| crystal | system | functional | remark | result |
|---|---|---|---|---|
| reaction Ru(acac)3* + O* → Ru(acac)2* + CH3C(O)2CHC(CH3)O* on Ru(0001) | acac: acetylacetonate | harmonic transition-state theory on r²SCAN+rVV10//rev-vdW-DF2 | the same calculation in rev-vdW-DF2 missed its lab check on barriers; the saddle is only one stage's, and another may be higher; DFT didn't follow the whole path | log₁₀(k_−1/s⁻¹), reverse step, per site with θ = 1 for each reacting adsorbate, T = 300 °C -1.5 |
| dissociation of adsorbed SiFI3 into SiI3* and F* on Si-terminated t-MoSi2(112) (tetragonal) | - | harmonic transition-state theory on rev-vdW-DF2 | this method missed its lab check on barriers; the path may rise further; a lower path, on which other bonds change too, may exist; the barrier may be far too high, as the path may not begin at the reactant's lowest pose; only an estimate, as no saddle converged | log₁₀(k_−1/s⁻¹), reverse step, per site with θ = 1 for each reacting adsorbate, T = 300 °C -7.3; log10 of the reaction probability per gas-surface collision at 300 °C -6.1 |
| reaction TiCpCl3* + Si* → TiCpCl2* + SiCl* on Si-terminated C49-TiSi2(021) (axes a < c < b) | - | harmonic transition-state theory on RPBE//rev-vdW-DF2 | the surface itself rearranges; a lower path, on which other bonds change too, may exist; the barrier may be too low, as DFT didn't follow the whole path | log₁₀(k_−1/s⁻¹), reverse step, per site with θ = 1 for each reacting adsorbate, T = 300 °C -3.3 |
| SiF4(a) → SiF3(a) + F(a) on the Ir(211) facet | - | harmonic transition-state theory on RPBE//rev-vdW-DF2 | - | log₁₀(k_−1/s⁻¹), reverse step, per site with θ = 1 for each reacting adsorbate, T = 300 °C 3.9; log10 of the reaction probability per gas-surface collision at 300 °C -12.7 |
| surface reaction HCl(ads) → Cl(ads) + H(ads) on Rh(111) | - | harmonic transition-state theory on optB88-vdW//rev-vdW-DF2 | the same calculation in rev-vdW-DF2 missed its lab check on barriers; no saddle was found on the path | log₁₀(k_−1/s⁻¹), reverse step, per site with θ = 1 for each reacting adsorbate, T = 300 °C 2.4; log10 of the reaction probability per gas-surface collision at 300 °C 0.0 |
| surface reaction H2O(ads) + I(ads) → HI(ads) + OH(ads) on γ-TiAl(110), Al-terminated | - | harmonic transition-state theory on optB88-vdW//rev-vdW-DF2 | the same calculation in rev-vdW-DF2 missed its lab check on barriers | log₁₀(k_−1/s⁻¹), reverse step, per site with θ = 1 for each reacting adsorbate, T = 300 °C 10.8 |
| the reaction AlH(CH3)2I* → Al(CH3)2I* + H* on Al-terminated Al3Ti(110) | - | harmonic transition-state theory on optB88-vdW//rev-vdW-DF2 | the same calculation in rev-vdW-DF2 missed its lab check on barriers; an adsorbate has partly split | log₁₀(k_−1/s⁻¹), reverse step, per site with θ = 1 for each reacting adsorbate, T = 300 °C 12.2 |
| the reaction CH3OH* + F* → CH3O* + HF* on Mo(111) | - | harmonic transition-state theory on rev-vdW-DF2 | this method missed its lab check on barriers | log₁₀(k_−1/s⁻¹), reverse step, per site with θ = 1 for each reacting adsorbate, T = 300 °C 12.2 |
| Ta(C2H4)Cl4(a) → TaCl4(a) + C2H4(a) at the Al-terminated Al3Ta(110) surface | - | harmonic transition-state theory on RPBE//rev-vdW-DF2 | the program warned about an electronic state | log₁₀(k_−1/s⁻¹), reverse step, per site with θ = 1 for each reacting adsorbate, T = 300 °C 2.4 |
| CH3O(ads) → HCHO(ads) + H(ads) on Si-terminated TaSi2(10-12) | - | harmonic transition-state theory on RPBE//rev-vdW-DF2 | the surface itself rearranges | log₁₀(k_−1/s⁻¹), reverse step, per site with θ = 1 for each reacting adsorbate, T = 300 °C 3.6 |
| reaction Co(tmeda)(C2H5)Cl* → Co(tmeda)Cl* + C2H5* on Al/Co-terminated CoAl(110) | tmeda: tetramethylethylenediamine | harmonic transition-state theory on rev-vdW-DF2 | this method missed its lab check on barriers; a lower path, on which other bonds change too, may exist; no saddle, as the path falls straight to the products | log₁₀(k_−1/s⁻¹), reverse step, per site with θ = 1 for each reacting adsorbate, T = 300 °C 0.4 |
| the reaction CCHC* → CHC* + C* on Si-terminated HfSi(210) (axes b < c < a) | - | harmonic transition-state theory on r²SCAN+rVV10//rev-vdW-DF2 | the same calculation in rev-vdW-DF2 missed its lab check on barriers; the surface itself rearranges | log₁₀(k_−1/s⁻¹), reverse step, per site with θ = 1 for each reacting adsorbate, T = 300 °C 4.8 |
| reaction SiH4* → SiH3* + H* on Ni/Si-terminated NiSi(111) precovered with 1.3 (Cp) per nm² | lateral cell area: 1.54 nm² | harmonic transition-state theory on rev-vdW-DF2 | this method missed its lab check on clean surfaces' barriers; the barrier may be too low, as DFT didn't follow the whole path | log₁₀(k_−1/s⁻¹), reverse step, per site with θ = 1 for each reacting adsorbate, T = 300 °C 0.4; base-10 logarithm of the reaction probability per incident gas molecule at 300 °C, if not blocked by the layer -1.5 |
| dissociation of adsorbed SiHI2 into SiI2* and H* on Si-terminated t-WSi2(112) (tetragonal) | - | harmonic transition-state theory on RPBE//rev-vdW-DF2 | a pose with a barely broken bond is lower; no saddle, as the path falls straight to the products | log₁₀(k_−1/s⁻¹), reverse step, per site with θ = 1 for each reacting adsorbate, T = 300 °C 5.6 |
| reaction RhF6* + H* → RhF5* + HF* on the Al/Rh-terminated RhAl(110) surface | - | harmonic transition-state theory on optB88-vdW//rev-vdW-DF2 | the same calculation in rev-vdW-DF2 missed its lab check on barriers; the surface itself rearranges; only an estimate, as no saddle converged | log₁₀(k_−1/s⁻¹), reverse step, per site with θ = 1 for each reacting adsorbate, T = 300 °C -9.5 |